Computed values

| Compound | Symmetry | Case | Functional | Remark | ΔEf [eV] |
|---|---|---|---|---|---|
| Mn4AuC2As | P-6m2 | neutral C vacancy, 32-atom cell, from the pure elements | DFT (r2SCAN) | - | 0.5 |
| Zn2GeSiN4 | I-42m | Si_{Ge} (q = 0), 40-atom cell, from the pure elements | DFT (r2SCAN) | - | -2.2 |
| Zr3Cr2N5 | C2/m | v_{Cr} (q = 0), 30-atom cell, from the pure elements | DFT (r2SCAN) | - | 0.2 |
| manganese(II) fluorosulfate (MnS2O6F2) | P-3 | v_{O} (q = 0), 33-atom cell, from the pure elements | rVV10 | - | 2.2 |
| indium arsenate (InAsO4) | Cmcm | v_{O} (q = 0) (3-fold site), 36-atom cell, from the pure elements | PBEsol+D3 | doubtful: it includes the strain energy of another functional's geometry | 2.7 |
| Ba4SrSn3O12 | Im-3m | H_{i} (q = 0), 40-atom cell, from the pure elements | DFT (PBEsol) | - | -1.7 |
| Sr2Ni4AlGe3 | P-4m2 | Al_{Ni} (q = 0) (site 2 of 3), 30-atom cell, from the pure elements | hybrid DFT (HSE06) | doubtful: it includes the strain energy of another functional's geometry | -0.1 |
| Ir3Pt | I4/mmm | v_{Ir} (q = 0) (site 2 of 2), 32-atom cell, Pt-rich | DFT (r2SCAN) | - | 1.1 |
| Cd7ZnSe5Te3 | Pm | Zn_{Te} (q = 0) (site 3 of 3), 32-atom cell, from the pure elements | DFT (r2SCAN) | - | 3.1 |
| LuF3 | Pm-3m | neutral H interstitial, 32-atom cell, Lu-rich | DFT (r2SCAN) | - | 2.2 |
| ordered PbS0.25Se0.75 | P2_1/m | v_{Se} (q = 0) (site 3 of 3), 32-atom cell, from the pure elements | DFT (LDA) | doubtful: it includes the strain energy of another functional's geometry | 2.3 |
| Mg2Cd3Zn3S8 | Pm | F_{i} (q = 0), 32-atom cell, from the pure elements | TM | doubtful: it includes the strain energy of another functional's geometry | -2.4 |